According to EAM (force field), a (100)-oriented Ta$_{4}$W$_{4}$Mo$_{3}$ surface (C2/m, #12) (14.3 Å thick) has a specific surface energy of 2.72 J m⁻².
According to r2SCAN, a (0001)-oriented Zr$_{2}$CuZn$_{6}$ surface (P-3m1, #164) (11.0 Å thick) has a specific surface energy of 1.33 J m⁻².
At the r²SCAN+SOC level, the (100) surface of In2Al3Sb5 (I-4m2) (8.9 Å film) (remark: doubtful: it includes the strain energy of another functional's geometry) shows a specific surface energy of 0.55 J m⁻².
At the HSE06 level, a (100)-oriented Hg$_{2}$ZnTe$_{3}$ surface (I-4m2, #119) (9.0 Å thick) shows a specific surface energy of 0.16 J m⁻².
According to MACE-MPA-0 (machine-learned potential), a (010)-oriented MnCr$_{2}$TeO$_{8}$ surface (Cmmm, #65) (9.6 Å thick) (remark: not the ground state) has a specific surface energy of 0.88 J m⁻².
At the LDA level, a (010)-oriented Ca$_{3}$Ga$_{2}$Ge$_{4}$ surface (C2/m, #12) (6.1 Å thick) (remark: doubtful: it includes the strain energy of another functional's geometry) shows a specific surface energy of 1.02 J m⁻².
At the r2SCAN level, a (10-10)-oriented MgAg$_{3}$Zn$_{3}$ surface (P6$_{3}$/m, #176) (13.0 Å thick) shows a specific surface energy of 0.99 J m⁻².
According to PBEsol, a (100)-oriented BaCuSn$_{3}$ surface (I4mm, #107) (4.9 Å thick) has a specific surface energy of 0.61 J m⁻².
According to HSE03, a (0001)-oriented Mg$_{3}$YSc$_{3}$ surface (P6$_{3}$/m, #176) (5.2 Å thick) (remark: doubtful: it includes the strain energy of another functional's geometry) has a specific surface energy of 1.03 J m⁻².
At the HISS level, a (10-10)-oriented Ag$_{7}$Cu$_{2}$ surface (P-3m1, #164) (9.8 Å thick) (remark: doubtful: it includes the strain energy of another functional's geometry) shows a specific surface energy of 0.94 J m⁻².
According to vdW-DF-C09, a (110)-oriented HfTi$_{3}$C$_{2}$N$_{2}$ surface (P4mm, #99) (8.7 Å thick) (remark: doubtful: it includes the strain energy of another functional's geometry) has a specific surface energy of 1.82 J m⁻².
According to r2SCAN, a (100)-oriented FeRhNi$_{2}$ surface (I4/mmm, #139) (3.6 Å thick) has a specific surface energy of 2.45 J m⁻².
At the LDA level, the (101) surface of CaPd4Sn2 (I4/mcm) (11.6 Å film) (remark: doubtful: it includes the strain energy of another functional's geometry) shows a specific surface energy of 1.44 J m⁻².
At the r2SCAN level, a (010)-oriented NaSnF$_{2}$Br surface (P2$_{1}$/m, #11) (4.0 Å thick) shows a specific surface energy of 0.15 J m⁻².
At the PBEsol level, WMnAl2O8(100) surface (Cmmm) (9.3 Å thick) shows a specific surface energy of 2.24 J m⁻².
According to rev-vdW-DF2, the (010) surface of AlBiS2 (P2/c) (10.5 Å film) (remark: doubtful: it includes the strain energy of another functional's geometry) has a specific surface energy of 0.63 J m⁻².